Simulation summary

We ran r2SCAN meta-GGA on Y6Zn4InGa (C2/m) and found that its density of states within about 0.4 eV of the Fermi energy is 0.658 states/eV per atom.

We ran DFT-LDA on rocksalt scandium monoantimonide (Fm-3m) and found that its density of states within about 0.4 eV of the Fermi energy is 0.218 states/eV per atom.

When ordered PtSe<sub>1.2</sub>Te<sub>0.8</sub> (P3m1) is calculated with HSE06+D3(BJ), the density of states within about 0.4 eV of the Fermi energy is 0.239 states/eV per atom.

We ran HSE06 hybrid DFT on ordered Ta<sub>0.5</sub>Nb<sub>0.5</sub>N (P31m) (remark: doubtful) and found that its density of states within about 0.4 eV of the Fermi energy is 0.072 states/eV per atom.